First-principles data

Calculations on hexagonal BiMg<sub>3</sub>N (#194) with r2SCAN meta-GGA yield a density of 5.55 g/cm³, an energy above the convex hull of competing phases of 22 meV/atom, a cohesive energy per atom of 3.06 eV/atom and a N(E<sub>F</sub>) of 0.00 per eV per atom.
Measurements on LaCrO3 (Pnma) find a density of 6.7 g/cm³. Calculations on orthorhombic lanthanum chromium oxide with r²SCAN+U yield a density of 6.73 g/cm³ and an energy above the convex hull of competing phases of -127 meV/atom.
Calculations on Sc2SiBSe (R3m) with GGA-PBEsol yield a density of 4.48 g/cm³, an energy above the convex hull of competing phases of 52 meV/atom and a N(E<sub>F</sub>) of 0.25 per eV per atom.
Calculations on tetragonal Cd<sub>5</sub>Li<sub>2</sub>SiTe<sub>8</sub> (#119) with r²SCAN+rVV10 yield a density of 5.17 g/cm³, an energy above the convex hull of competing phases of 53 meV/atom and a cohesive energy per atom of 2.68 eV/atom.
Calculations on orthorhombic MgNiSi (#62) with r2SCAN meta-GGA yield a density of 4.37 g/cm³, an energy above the convex hull of competing phases of -24 meV/atom, a cohesive energy per atom of 4.11 eV/atom and a N(E<sub>F</sub>) of 0.36 per eV per atom.
Calculations on orthorhombic bismuth oxysulphide (Bi<sub>2</sub>O<sub>2</sub>S) (#58) with r2SCAN meta-GGA yield a density of 8.87 g/cm³, an energy above the convex hull of competing phases of -29 meV/atom and a cohesive energy per atom of 3.68 eV/atom.
Calculations on trigonal CdMn<sub>3</sub>O<sub>14</sub>Sb<sub>4</sub> (#152) with r²SCAN+U yield a density of 6.17 g/cm³ and an energy above the convex hull of competing phases of 32 meV/atom.
Calculations on tetragonal As<sub>2</sub>Si<sub>2</sub>ZnZr<sub>2</sub> (#115) with GGA-PBEsol yield a density of 6.03 g/cm³, an energy above the convex hull of competing phases of -2 meV/atom and a N(E<sub>F</sub>) of 0.22 per eV per atom.
Calculations on cubic copper tantalum telluride (Cu<sub>3</sub>TaTe<sub>4</sub>) (#215) with r²SCAN+rVV10 yield a density of 7.11 g/cm³, an energy above the convex hull of competing phases of -72 meV/atom and a cohesive energy per atom of 4.11 eV/atom.
With r2SCAN meta-GGA, we obtain for hexagonal Ba<sub>3</sub>C<sub>3</sub>W (#173) a density of 5.56 g/cm³, an energy above the convex hull of competing phases of 505 meV/atom and a cohesive energy per atom of 4.88 eV/atom.
With r²SCAN+rVV10, we obtain for orthorhombic ordered Hg<sub>0.5</sub>Cd<sub>0.5</sub>AsP (#20) a density of 6.25 g/cm³, an energy above the convex hull of competing phases of 40 meV/atom and a cohesive energy per atom of 2.60 eV/atom.
With r2SCAN meta-GGA, we obtain for monoclinic Al<sub>19</sub>Fe<sub>7</sub>Ga<sub>5</sub> (#6) a density of 4.81 g/cm³, an energy above the convex hull of competing phases of 25 meV/atom and a cohesive energy per atom of 3.88 eV/atom.
Calculations on AlRe2O6 (P42/mnm) with r2SCAN meta-GGA yield a density of 9.12 g/cm³, an energy above the convex hull of competing phases of 24 meV/atom, a cohesive energy per atom of 6.08 eV/atom and a N(E<sub>F</sub>) of 0.10 per eV per atom.
Calculations on orthorhombic ordered Mg<sub>0.5</sub>Cd<sub>0.5</sub> (#51) with revTPSS yield a density of 5.50 g/cm³ and a N(E<sub>F</sub>) of 0.29 per eV per atom.
Calculations on rhombohedral CaCdHf<sub>2</sub>O<sub>6</sub> (#146) with r2SCAN meta-GGA yield a density of 7.54 g/cm³, an energy above the convex hull of competing phases of 24 meV/atom and a cohesive energy per atom of 6.49 eV/atom.
Calculations on ZnNiAl4O8 (F-43m) with r²SCAN+U yield a density of 4.52 g/cm³ and an energy above the convex hull of competing phases of 31 meV/atom.